First-principles data

Pd₂MnZn₂O₈(311̄) surface (No. 12), terminated by O over O and PdO, from the bulk band edges by DFT (r2SCAN) → CBM depth below vacuum 5.40 eV
tungsten trioxide(001) surface (No. 57), terminated by half a layer of O over WO₂, from the bulk band edges by hybrid DFT (HSE06) → CBM depth below vacuum 5.85 eV; vs experiment: WO3 (P21/c): electron affinity 6.4 eV
calcite-type gallium borate(101̄4) surface, terminated by O over GaBO, from the bulk band edges by hybrid DFT (HSE06) → CBM depth below vacuum 3.09 eV
Ga₄BaO₇(0001) surface (No. 176), terminated by BaO over Ga, from the bulk band edges by hybrid DFT (HSE06) → CBM depth below vacuum 0.43 eV
K₂SnN₆H₁₂(0001) surface (No. 148), terminated by K over 3 H, from the bulk band edges by hybrid DFT (HSE06) → CBM depth below vacuum 1.12 eV
rhombohedral yttrium oxychloride(0001) surface, terminated by Cl over Y, from the bulk band edges by r2SCAN+rVV10 → CBM depth below vacuum 3.48 eV
CaTe₂O₅(100) surface (No. 14), terminated by O over Te, from the bulk band edges by hybrid DFT (HSE06) → CBM depth below vacuum 2.89 eV
NbBa₂N₃(010) surface (No. 15), terminated by 2 Ba over 2 N, 2 Ba and 2 N, from the bulk band edges by DFT (r2SCAN) → CBM depth below vacuum -0.01 eV
zavaritskite (bismuth oxyfluoride) (No. 129), (101) surface plane, terminated by F over O, from the bulk band edges by hybrid DFT (HSE06) → CBM depth below vacuum 3.01 eV
Ba2Al2S5 (C2/c), (110) surface, ending in S over Ba, from the bulk band edges by r2SCAN+rVV10 → CBM depth below vacuum 1.96 eV
C9H11Cu2N15 (P-1), (011) surface, ending in N (out of HN) over H, H, HN, H (out of HN) and C2H, from the bulk band edges by r2SCAN+rVV10 → CBM depth below vacuum 4.23 eV
AgBS₂(103) surface (No. 122), terminated by half a layer of S over Ag, from the bulk band edges by DFT (r2SCAN) → CBM depth below vacuum 3.62 eV
BPS4 (I222), (010) surface, ending in 2 S over BP, from the bulk band edges by r2SCAN+rVV10 → CBM depth below vacuum 3.88 eV
CuK₂P₄O₁₂(010) surface (No. 9), terminated by 2 O over 2 P, from the bulk band edges by DFT (r2SCAN) → CBM depth below vacuum 6.36 eV
rambergite (manganese sulfide), (213̄0) surface plane, terminated by MnS over MnS, from the bulk band edges by DFT (r2SCAN) → CBM depth below vacuum 3.62 eV
Sc₂Cu₂Sr₃O₅S₂(101) surface (No. 139), terminated by half a layer of Sr over O, from the bulk band edges by hybrid DFT (HSE06) → CBM depth below vacuum 0.62 eV
WOF₃(001) surface (No. 19), terminated by half a layer of F over W, OF, OF, W, 4 F and W, from the bulk band edges by hybrid DFT (HSE06) → CBM depth below vacuum 6.35 eV
tetragonal sodium thiophosphate(100) surface (No. 114), terminated by S over S and Na₃P, from the bulk band edges by DFT (r2SCAN) → CBM depth below vacuum 3.30 eV
TiScO₃(0001) surface (No. 148), terminated by Sc over 3 O, from the bulk band edges by r2SCAN+U → CBM depth below vacuum 4.17 eV
VTiY₂O₆(111) surface (No. 14), terminated by 3 O over O, from the bulk band edges by r2SCAN+U → CBM depth below vacuum 2.98 eV
BaCu2Ge2O7 (Pnma), (001) surface, ending in 2 O over 2 Cu, from the bulk band edges by DFT (r2SCAN) → CBM depth below vacuum 4.34 eV
MgSO4 (Pnma), (100) surface, ending in O over S and 3 O, from the bulk band edges by hybrid DFT (HSE06) → CBM depth below vacuum 3.51 eV
Sc₄C₃(100) surface (No. 220), terminated by half a layer of C over 2 Sc, from the bulk band edges by DFT (r2SCAN) → CBM depth below vacuum 2.37 eV
arsenopyrite-type RuSbTe (P21/c), (100) surface, ending in Te over Ru, from the bulk band edges by hybrid DFT (HSE06) → CBM depth below vacuum 4.75 eV
ordered Ba₀.₅Sr₀.₅Fe₂O₄(0001) surface (No. 162), terminated by half a layer of BaO₂ over 2 Fe, from the bulk band edges by r2SCAN+U → CBM depth below vacuum 1.68 eV
NH4V(NH3)O(PO4) (P21), (100) surface, ending in H over H and H, from the bulk band edges by r2SCAN+U+rVV10 → CBM depth below vacuum 2.02 eV
ordered Mg₀.₂₅Zn₀.₇₅F₂(010) surface (No. 8), terminated by MgZn₃F₈ over MgZn₃F₈, from the bulk band edges by hybrid DFT (HSE06) → CBM depth below vacuum 2.78 eV
SrZn2F6 (P-31m), (11-20) surface, ending in 2 F over F, from the bulk band edges by DFT (r2SCAN) → CBM depth below vacuum 3.00 eV
SrCuSbOSe2 (P21/m), (100) surface, ending in Se over Sb, from the bulk band edges by hybrid DFT (HSE06) → CBM depth below vacuum 3.79 eV
Hf3ZrO8 (P1), (10-1) surface, ending in 2 O over O and Zr, from the bulk band edges by DFT (r2SCAN) → CBM depth below vacuum 1.61 eV
ordered WSe₁.₅S₀.₅(0001) surface (No. 187), terminated by Se over W, Se and S, from the bulk band edges by r2SCAN+rVV10 → CBM depth below vacuum 4.48 eV
Ga₂InAg₃Se₆(103) surface (No. 82), terminated by 3 Ag over 2 Se, from the bulk band edges by hybrid DFT (HSE06) → CBM depth below vacuum 4.58 eV